Within GW (G₀W₀@PBE), BiCoZr (F$\bar{4}$3m, #216) (+1.5% strain along [110], no Poisson relaxation) is found to have a calculated smallest direct gap of 1.758 eV.

Experimentally, ZrO2 (tetragonal, P42/nmc) has a smallest direct gap of 5.87 eV (film, nanostructure, 5 nm layers in Al2O3 nanolaminate, Al2O3 absorption subtracted, optical transmission and reflection). zirconia (ZrO$_2$) (P4$_2$/nmc, #137) was studied in GW (G₀W₀@PBE), where its calculated smallest direct gap equals 5.579 eV.

AlInPAs (Pmm2, #25) (under 2 GPa) was studied in GW (G₀W₀@PBE), where its calculated smallest direct gap equals 1.617 eV.

Within AM05, zincblende SiGe is found to have a calculated smallest direct gap of 1.921 eV.